TiSi2 (space group Fddd), H trapped at a vacancy of Si, H next to 1 Si and 2 Ti
functional: DFT (r2SCAN)
remark: not checked against measurements
binding energy Eb between the vacancy and the H interstitial (zero-point vibrations omitted, positive if binding is favourable): 0.76 eV
interstitial H–vacancy binding energy including zero-point energy (positive = attractive): 0.80 eV